Compound  Space group  Case  Theory  Remark  Result
elementary step CH₃N* → CH₂N* + H* at the Al/Co-terminated (110) surface of CoAl  -  -  r²SCAN+rVV10//rev-vdW-DF2  not checked against measurements; the slab's lower magnetic state isn't used  surface reaction energy ΔE, each adsorbate in its own cell -0.58 eV
second transition state in the aqueous cleavage of the Ti-N bond of Ti(OH)3-NHTi(OH)3 (a cluster model of the oxidised surface of a nitride of Ti) by HCl  -  3 further explicit waters, etchant at 1 mol/L, its parts already together, a path on which the metal first binds the new group; at this point: Ti-N breaks  ωB97M-V/SMD//B3LYP-D4  -  Wiberg bond index of the Ti–N bond to the leaving group 0.06; IAO charge on the central Ti atom 1.40 e; IAO atomic charge on the departing N atom -0.91 e
gaseous RuO4  -  name: ruthenium tetroxide  CCSD(T)//ωB97X-D3(BJ)  not checked against measurements  IP_ad 12.39 eV; adiabatic electron affinity (EA_a) 2.82 eV
gas-phase dissociative electron attachment e⁻ + Ru(C2Me2)(CO)4 → Ru(C2Me2)(CO)3⁻ + CO  -  C2Me2: 2-butyne  PBE0-D3(BJ)//ωB97X-D3(BJ)  not checked against measurements  thermochemical threshold at 0 K -0.34 eV
the gas-phase dissociation WOF4(NHMe2)⁺ (in loosely held pieces) → WOF4 + HNMe2⁺  -  -  ωB97M-V//ωB97X-D3(BJ)  not checked against measurements  reaction energy for dissociation at 0 K 0.33 eV
CuInP2S6-type monolayer of CuInP2Se6  -  relaxed from a polar start, dipole pointing up  r²SCAN+rVV10  not checked against measurements; another form is lower than the polar one  length of the shortest In–Se bond at the 6-coordinated In site 2.71 Å; distance from 6-coordinate In to its farthest Se neighbor 2.86 Å; Cu-Se distance (Cu with 3 neighbors) 2.34 Å
one N atom replacing one O atom in a-InGaZnO₄  -  at an O site originally bonded to Ga at 2.02 Å, In at 2.11 Å, In at 2.16 Å, In at 2.29 Å  DFT-r2SCAN  a learned potential made the glass; not checked against measurements, and a related check on crystals missed; the RPA puts such levels lower in energy; one site in one model; includes a lasting rearrangement of the glass  E_CBM - E(+1/-1) 0.77 eV
HfO₂:(Y,Nb) in the polar Pca2₁ phase, on 3.12% and 3.12% of cation sites respectively  -  stress-free, one quasi-random Hf30YNbO64 cell, uniform polarization reversal with the polar and spacer layers swapping roles  DFT-PBEsol  not checked against measurements; another path to the same state is lower  polarization switching barrier 84.2 meV per formula unit
wurtzite GaN with 8.33% Zn on the cation sublattice and 8.33% O on the anion sublattice  -  stress-free, one quasi-random Ga44Zn4N44O4 cell  HSE06 on r²SCAN+rVV10 geometries  this method missed its lab check  computed band-gap energy (counting any defect levels) 3.0 eV
Mo  Im3̄m, no. 229  (112) coherent twin boundary, under 2% compressive biaxial strain in the plane  DFT-r2SCAN  rough  excess volume per unit fault area, ΔV/A 0.08 Å
orthorhombic PbZrO₃  -  barium on the lead site (BaPb), on the 4h site with 8 O neighbours at a mean 2.73 Å, in the growth that favours it most, with chemical potentials relative to the elements of -5.63 eV for Ba and -1.39 eV for Pb  r²SCAN with HSE06 band edges  not checked against measurements  charge-state 0 formation energy (E_F at the VB maximum) -0.06 eV; midgap formation energy -0.06 eV
Mg on In's site with added H near the interface of amorphous HfO2 on amorphous In2O3  -  3.0 Å into the amorphous In2O3 from interface 1  TASK  one site in one model; a metastable level in HSE06; the glass itself may hold the carrier; the same calculation in HSE06 missed its lab check  trap energy E_T − E_V for the +1/0 transition, with respect to the a-In₂O₃ valence band 0.10 eV
a-HfO₂ slab with 6.7 surface OH per nm²  -  (diethylamino)trimethylsilane adsorbed, 1.19 nm² cell  transition-state theory on ωB97M-V//r²SCAN+rVV10  not checked against measurements; one patch of a glass that a learned potential made  Arrhenius activation energy for molecular desorption (250 °C) 1.04 eV; log10 of the molecular desorption rate constant in s⁻¹ at 150 °C 6.7; log10 of the molecular desorption rate constant in s⁻¹ at 250 °C 9.1; log10 of the molecular desorption rate constant in s⁻¹ at 350 °C 10.7; log10 of the molecular desorption rate constant in s⁻¹ at 450 °C 11.9
the gas-phase dissociation SiHI⁻ → SiI⁻ + H  -  -  ωB97M-V//ωB97X-D3(BJ)  not checked against measurements  reaction energy for dissociation at 0 K 3.08 eV
Nb  Im-3m  free-standing 1.97 nm diameter [111] nanowire, 48 atoms per repeat, 300 K, current along the wire, by projection on atomic spheres  DFT-r2SCAN  the k-mesh may miscount a channel  proportion of the total ballistic conductance G_bal on atoms with reduced coordination 46.0 %
reaction MoH2Cp2* → MoH2(cyclo[CCHCHCHCH])(Cp)* + H* on Si-terminated Mo3Si(110)  -  -  harmonic transition-state theory on RPBE//rev-vdW-DF2  the reactant is unbound in this method, so this means little  base-10 logarithm of the forward reaction rate constant in s⁻¹ at 200 °C 11.1; base-10 logarithm of the forward reaction rate constant in s⁻¹ at 300 °C 11.5; base-10 logarithm of the forward reaction rate constant in s⁻¹ at 400 °C 11.8
the gas-phase reaction Mo(tBu)F5 → MoF5 + tBu  -  -  r²SCAN-D4//PBE0-D3(BJ)  -  DH_298 (bond dissociation enthalpy) 109.2 kJ/mol
gas-phase reaction InMe(OH)2 → InMe(OH) + OH  -  -  a collision-limit estimate on ωB97M-V//PBE0-D3(BJ)  not checked against measurements  log10(k∞,max/s⁻¹) at 200 °C -22.5; log10(k∞,max/s⁻¹) at 300 °C -15.5; log10(k∞,max/s⁻¹) at 400 °C -10.5
AlCl₃ on an otherwise clean Al(111) surface  -  coverage 0.91 per nm², intact  vdW-DF2  the same calculation in r2SCAN+rVV10 missed its lab check  adsorption energy per half Al₂Cl₆ molecule consumed, free Al₂Cl₆ as reference -0.49 eV
solid Al2(C8H20N3)H5 (C8H20N3 has SMILES CN(C)CC[N-]CCN(C)C)  -  molecular crystal, space group P212121, 4 formula units per primitive cell  rev-vdW-DF2  -  mean Al–N bond distance 2.094 Å; shortest intermolecular H···H distance 2.23 Å; minimum intermolecular C–H distance 2.86 Å; shortest intermolecular C···C distance 3.66 Å; minimum intermolecular Al–C distance 3.83 Å
β-Si₃N₄(0001) slab terminated by 6.0 NH₂ and 6.0 NH per square nanometer of surface  -  Hf atom (bonded to 4 I, and to N of the surface) of intact adsorbed HfI4, coverage 0.67 per nm²  r²SCAN ΔSCF on r²SCAN+rVV10 geometries  not checked against measurements; less sure, as electrons probably drifted into a level that the hole pulls down; less sure for a transition metal in a compound  Hf 4f7/2 BE shift from Hf with 4 bonded I neighbors in HfI₄ vapor -2.17 eV; final-state contribution to the Hf 4f7/2 core-level shift relative to Hf bonded to 4 I in gas-phase HfI₄ -0.89 eV
gaseous GaCl3(NHMe2)  -  name: trichloro(dimethylamine)gallium  ωB97M-V without VV10//ωB97X-D3(BJ)  not checked against measurements  isotropic static electronic polarizability 15.3 Å^3
neutral In atom interacting with a neutral Xe atom in vacuum  -  lowest electronic state found, relative to the separate atoms  scalar-relativistic LDA  not checked against measurements  E_int at R = 1.4 Å 60.46 eV; E_int at R = 1.5 Å 42.20 eV; E_int at R = 1.6 Å 29.68 eV; E_int at R = 1.8 Å 14.80 eV; E_int at R = 2 Å 7.361 eV; E_int at R = 2.2 Å 3.585 eV
CO-covered Rh(111)  -  1.01 nm² cell  RPBE//rev-vdW-DF2  the surface itself rearranges; a forced packing, past saturation  ΔE_ads per adsorbate (mean, 16.9 nm^-2, negative = exothermic) -0.32 eV